Simulation summary

With r2SCAN+rVV10, we obtain for Pca2_1 Hf$_{0.5}$Zr$_{0.5}$O$_2$:(Gd,Si) with 6.25% Gd and 3.12% Si on the cation sublattice and 1.56% charge-compensating V_O on the O sublattice (stress-free, one quasi-random Zr15Hf14Gd2SiO63 cell, lowest unconstrained path found for polarization reversal in 32 formula units) (remark: 4f levels left out) a volume per cation site (TS) of 34.00 Å3 and a calculated energy gap (at the transition state) of 4.4 eV.
With ωB97M-V//r2SCAN+rVV10, we obtain for the reaction [C2H2N3]* + MoO2Cl2 → Cl* + [C2H2N3]MoO2Cl at a full inhibitor layer of 1,2,4-triazole (bound by triazole + NH2* → C2H2N3* + NH3; 3.4 per nm²), less one molecule per cell, on amorphous Si3N4 with 4.3 NH2 and 4.3 NH per nm² (1.16 nm² cell) (remark: not checked against measurements; its edge-sharing tetrahedra may be unusually reactive; one patch of a glass that a learned potential made; the slab has a lower form) a saddle-point energy relative to the isolated reactants of 1.37 eV, an E$_a$ from the adsorbed state of 2.94 eV, an energy change of reaction from isolated reactants to adsorbed products of -0.44 eV and a ΔE$_r$ for non-interacting reactants going to non-interacting products of 0.40 eV.
Calculations on Li on Ga's site in beta-Ga2O3 (C2/m) (on the 4i site with 4 O neighbours at a mean 1.85 Å) with DD-RSH-CAM (remark: this charge state isn't settled) yield a shortest Li–O bond length, q = +4 of 1.83 Å, a distance of the Li atom from the lattice site, charge +4 of 1.35 Å, a shortest Li–O bond length, q = +3 of 1.74 Å, a distance of the Li atom from the lattice site, charge +3 of 1.33 Å, a shortest Li–O bond length, q = +1 of 1.82 Å and a distance of the Li atom from the lattice site, charge +1 of 0.21 Å.
Calculations on interstitial O at the coincidence interface of Al3Sc(111) with two sheets of graphene (one solute atom per 0.87 nm², matched at 3:16 surface cells, rotated by 30°, graphene strained by 1.8% and 1.8%) with r2SCAN+rVV10 (remark: the same calculation in r2SCAN missed its lab check; an idealized interface, with no sites tried inside the graphene) yield a change in work of separation per solute atom (Rice-Wang model, solute left on the graphene surface, negative for embrittlement) of 5.64 eV and a change in the work of separation per area (solute on the graphene fracture surface) of 1.04 J/m².
Calculations on the surface dissociation step H$_2$(ad) → 2 H(ad) on iridium(111) with a pre-existing oxygen coverage of 9.7 atoms per nm² (1.03 nm² cell) with harmonic transition-state theory on optB88-vdW//rev-vdW-DF2 (remark: the same calculation in rev-vdW-DF2 missed its lab check on clean surfaces' barriers; the barrier may be too high, as the path starts above the reactants' lowest state; a stray imaginary mode, so a lower structure may lie near; the layer rearranges into a higher form than its reference, and a lower one may exist; the search may have missed a lower arrangement of the layer; DFT didn't follow the whole path) yield a log10 k$_f$(200 °C) in s⁻¹ of 7.2, a log10 k$_f$(300 °C) in s⁻¹ of 8.0, a log10 k$_f$(400 °C) in s⁻¹ of 8.6 and a log10 of the reactive sticking coefficient at 300 °C, neglecting site blocking by the layer of -3.5.
With HSE06 ΔSCF, we obtain for an As atom (bonded to 4 Ga at 2.45 to 2.46 Å; 7.6 Å into the GaAs from the interface) in a stack of Al$_2$O$_3$/Ga-terminated GaAs(001) (remark: atoms' shifts narrowly missed their lab check; one small model of the interface) an As 3d binding energy shift relative to the average inside the GaAs layer of -0.01 eV.
With LAK ΔSCF on r2SCAN geometries, we obtain for an O atom (neighbours Zn at 1.94 Å (which has 4 O), In at 2.05 Å (5 O), Zn at 2.16 Å (4 O), In at 2.23 Å (6 O); 2.89 Å from the defect) at an O vacancy holding one H (charge +1; as H on metal; the missing O was bonded to 1 In and 3 Zn; nearest metals Zn at 1.9 Å, Zn at 2.0 Å, Zn at 2.2 Å, In at 2.4 Å and Zn at 3.0 Å) in amorphous indium zinc oxide with an atomic In:Zn ratio of 1:1 (remark: not checked against measurements; a learned potential made the glass; without the cell's charged background, about 0.2 eV higher per unit of positive charge) a ΔE$_B$(O 1s) with respect to the pristine-film O average of -0.22 eV.
With DFT (r2SCAN), we obtain for a Ga atom (with a share of the trapped electrons; neighbours O at 1.81, 1.85 and 1.89 Å; nearest metal Zn at 2.59 Å; 1.56 Å from the defect) at an O vacancy (charge 0; the missing O was bonded to 1 In, 1 Ga and 1 Zn; nearest metals Ga at 1.6 Å, In at 1.8 Å, Zn at 1.9 Å, Zn at 3.1 Å and Zn at 3.1 Å) in low-density amorphous structure of InGaZnO$_4$ at 5.53 grams per cubic centimetre (remark: not checked against measurements; a learned potential made the glass; includes a lasting rearrangement of the glass; with the core hole its sign may differ) an initial-state contribution to the Ga 1s binding energy shift from the average over Ga atoms in the defect-free film of 0.03 eV and an initial-state chemical shift of the Ga 1s XPS binding energy from the same atom's defect-free value of -0.06 eV.
With RPBE, we obtain for a phosphorus interstitial defect in ZrSi$_2$ (zirconium disilicide) (Cmcm) (remark: not checked against measurements; a host atom left its site as it relaxed) a formation energy relative to the most stable P site in the extreme Zr-rich limit, where a native defect has zero formation energy of 3.69 eV, a formation energy relative to the most stable P site in the extreme Si-rich limit, where a native defect has zero formation energy of 2.23 eV and a defect formation energy relative to the lowest-energy P site, with chemical potentials halfway between their extremes of 2.96 eV.
Calculations on a Cl atom (bonded to Hf) of intact adsorbed HfCl4 on clean C54-TiSi$_2$(001) slab (coverage 0.64 per nm²) with r2SCAN ΔSCF on r2SCAN+rVV10 geometries (remark: its lab check passed, but had no case like this; the thin slab distorts; the surface is metastable, as it has a lower form; partly dissociated, with a bond stretched by over 18%) yield a BE(Cl 2p3/2) relative to the Fermi edge with single-line experimental calibration of 198.41 eV.
Calculations on La/Mo co-substituted Pca2₁ ZrO$_2$ (La on 6.25% of cation sites, Mo on 3.12% of cation sites) (stress-free, one quasi-random Zr29La2MoO64 cell, single domain, axis 1 the long one and 3 along the polarization as counted from fluorite) with DFT (r2SCAN) (remark: not checked against measurements) yield an elastic stiffness C$_{44}$ of 76 GPa, an elastic stiffness C$_{55}$ of 62 GPa and an elastic stiffness C$_{66}$ of 95 GPa.
With HSE06 on r2SCAN geometries, we obtain for an O atom (bonded to 2 In and 1 Ga at 1.83 to 2.09 Å) in amorphous indium gallium zinc oxide with an atomic ratio of In:Ga:Zn = 4:1:1 (defect-free, quenched sample 3) (remark: such values missed their lab check; a learned potential made the glass) an electric quadrupole coupling constant C_Q of the O-17 nucleus of 5.49 MHz.
Calculations on silicon diffusing by the vacancy mechanism in NbN (niobium nitride) (P$\bar{6}$m2) (on N's site, paired with a vacancy of N) with DFT (r2SCAN) (remark: this method missed its lab check) yield a diffusion activation energy at constant vacancy concentration of 3.38 eV.
With r2SCAN with HSE06 band edges, we obtain for a chromium interstitial defect in cubic scandia (Ia$\bar{3}$) (remark: a lower state may be missing; less sure for a partly filled d or f shell; a charge may not be stable; the host's gap may be too narrow) a (1+/2+) thermodynamic transition level above the valence band edge of 3.41 eV and a (1+/2+) thermodynamic transition level below the conduction band edge of 2.28 eV.
Calculations on nitrogen on oxygen's site with extra fluorine near the interface of amorphous SiO$_2$ on amorphous InGaZnO$_4$, model 2 (6.4 Å into the amorphous InGaZnO4 from interface 1) with hybrid DFT (HSE06) (remark: one site in one model; its depth differs with its charge; not checked against measurements) yield a F binding energy at fixed charge state q = -1 (free-atom reference, positive = bound) of 2.22 eV and a F binding energy with E$_F$ at the conduction band edge of a-InGaZnO$_4$ (free-atom reference, positive = bound) of 3.93 eV.
Calculations on one Kr atom in a-C:H (36 at.% H, C$_{96}$H$_{54}$) (at one cell's lowest site, centred 2.79 Å from the nearest atom of the undisturbed glass, closest contact Kr to H 2.81 Å, at rest) with r2SCAN+rVV10 (remark: the glass is a bond-switching model) yield a highest harmonic frequency of the guest (host atoms fixed) of 60 cm^-1, an ω$_{harm}$ of the guest (2nd highest mode, fixed host) of 40 cm^-1 and a rigid-host harmonic frequency ω of guest mode 3 (in descending order of frequency) of 40 cm^-1.
Calculations on the reaction GeH4(g) + Cl* → H* + GeH3Cl(g) (exchange with a surface group; the two bonds swap partners) at a surface Ge atom on Ge(110):Cl (1.36 nm² cell) with ωB97M-V//r2SCAN+rVV10 (remark: not checked against measurements; includes the strain of a crowded layer) yield an adsorption energy before reaction (negative if bound) of -0.22 eV, an energy change on going from the separated reactants to the separated products of -0.37 eV and a reaction energy to the adsorbed product state, referenced to the separated reactants, before desorption of 0.70 eV.
With DFT (r2SCAN), we obtain for a Ga atom (neighbours O at 1.83, 1.83, 1.83 and 1.89 Å; nearest metal Zn at 2.82 Å; 3.97 Å from the defect) at interstitial H (charge +1; as a hydroxyl; nearest metals Zn at 2.2 Å, Zn at 2.4 Å, Ga at 2.4 Å, Zn at 2.5 Å and Zn at 2.5 Å) in amorphous In-Ga-Zn oxide (In:Ga:Zn = 1:3:2) (remark: such values missed their lab check; a learned potential made the glass) a gallium-71 quadrupolar coupling C_Q of 10.3 MHz and an electric field gradient asymmetry parameter of 0.39.
With ωB97M-V//r2SCAN+rVV10, we obtain for SiH3(NMe2) adsorbed on bare Si(100), with buckled dimers (p(2×2)) (coverage 0.85 per nm², reacted: split into SiH3 (on Si) and C2H6N (on Si), 1 Si-N bond opened) (remark: the same calculation in r2SCAN+rVV10 missed its lab check; other products may be lower) a reactive adsorption energy relative to the gas-phase molecule (negative = exothermic) of -2.60 eV.
With DD-r2SCAN, we obtain for Ga on Hf's site next to a vacancy of O in HfZrO4 (Pc) (an ordered alloy, in its lowest form at each charge) (remark: not checked against measurements) a lowest principal elastic dipole moment at charge -1 and E$_F$ = E$_v$ (positive sign: defect expands the lattice) of -2.6 eV, a median eigenvalue of P$_{ij}$ for q = -1 and E$_F$ = E$_v$ (positive = lattice expansion) of 0.5 eV and a maximum principal elastic dipole, charge -1, E$_F$ − E$_{VBM}$ = 0 (positive for expansion) of 5.1 eV.
Calculations on MoCl5 adsorbed on bare NiSi(010) surface, indexed in Pnma with b as the shortest axis (1.13 nm² cell) with transition-state theory on r2SCAN+rVV10 (remark: not checked against measurements; the slab has a lower form) yield an activation energy for molecular desorption from the Arrhenius equation at 250 °C of 4.47 eV, a log10(A$_{des}$ / s⁻¹) for molecular desorption at 250 °C of 18.9, a log10 of the rate constant for non-dissociative desorption in s⁻¹ at 150 °C of -34.3, a log10 of the rate constant for non-dissociative desorption in s⁻¹ at 250 °C of -24.1, a log10 of the rate constant for non-dissociative desorption in s⁻¹ at 350 °C of -17.2 and a log10 of the rate constant for non-dissociative desorption in s⁻¹ at 450 °C of -12.3.
With PBE0-D3(BJ), we obtain for the gas-phase reaction Sr(NEt2)2 → Sr(NEt2) + NEt2 (remark: not checked against measurements) a bond dissociation energy at 298 K (as an enthalpy) of 249.5 kJ mol⁻¹ and a ΔrS(298 K, 1 bar) of 166 J/(mol K).
With r2SCAN+rVV10//rev-vdW-DF2, we obtain for the reaction Mo((CH3)3CN)2Cl2* + Zn(C2H5)2* → Mo((CH3)3CN)2Cl* + Zn(C2H5)2Cl* on Mo(110) (remark: the same calculation in rev-vdW-DF2 missed its lab check; close to its periodic image, so may depend on the cell's size; the barrier may be far too high, as the path may not begin at the reactant's lowest pose; only an estimate, as no saddle converged; a reactant or product has no intact minimum) an activation barrier from reactants adsorbed at infinite separation of 1.07 eV.
Calculations on (cyclopentadienyl)tris(dimethylamido)hafnium adsorbed on a full inhibitor layer of ethanethiol (bound by EtSH → C2H5S* + ½ H2; 6.3 per nm²) on bare ruthenium(0001) (1.57 nm² cell, gas at 10 Pa) with transition-state theory on r2SCAN+rVV10 (remark: not checked against measurements; with estimated vibrations) yield a log10 θ$_{mol}$,eq (fractional, non-reactive) at 250 °C of -9.1.